Simulation summary

RPBE//r²SCAN+rVV10 predicts that the etch step *AlF2 + HF(g) → *AlF2-F + H (on 1 O) (HF splitting its H-F bond) on fluorinated α-Al2O3(0001), with 5.1 terminal F and 5.1 bridging F per nm² (1.37 nm² cell) (remark: not checked against measurements; other bonds change too) has an energy of the same dissociation (from the separated reactants to its lowest product found, which may be bonded otherwise than in the equation) of -0.28 eV. RPBE//r²SCAN+rVV10 gives the etch step HF(g) → HF (on 1 Ni) (HF splitting its H-F bond, starting over Ni and O) on unpassivated NiO(100) surface (1.38 nm² cell) (remark: not checked against measurements; no Hubbard U) an energy of the lowest-lying product found for the same dissociation relative to the separated reactants (connectivity may differ from that written) of -0.13 eV. ωB97M-V//r²SCAN+rVV10 predicts that the etch step *GaCl2 + HF(g) → *GaCl2-F + H (on 1 N) (HF splitting its H-F bond) on GaN(0001), with three Cl for every four top Ga atoms (1.05 nm² cell) (remark: not checked against measurements; other bonds change too; the polar slab has an unscreened field) has an energy of the lowest-lying product found for the same dissociation relative to the separated reactants (connectivity may differ from that written) of 0.45 eV. rev-vdW-DF2//r²SCAN+rVV10 predicts that the etch step *ZnF + HF(g) → *ZnF-F + H (on 1 O) (HF splitting its H-F bond) on fluorinated wurtzite ZnO(0001), with 5.6 bridging F per nm² (at a site with one O that starts bonded to Zn at 1.93, Zn at 1.93, Zn at 1.93 and Zn at 1.98 Å, 1.08 nm² cell) (remark: not checked against measurements; other bonds change too; the polar slab has an unscreened field) has an energy of the same dissociation (from the separated reactants to its lowest product found, which may be bonded otherwise than in the equation) of -0.70 eV. rev-vdW-DF2//r²SCAN+rVV10 gives the etch step HF(g) → F (on 2 Hf) + H (on 1 O) (HF splitting its H-F bond, starting over Hf and O) on adsorbate-free m-HfO2(001) (1.06 nm² cell) (remark: not checked against measurements; other bonds change too; the surface is metastable, as it has a lower form) an energy of the lowest-lying product found for the same dissociation relative to the separated reactants (connectivity may differ from that written) of -2.82 eV.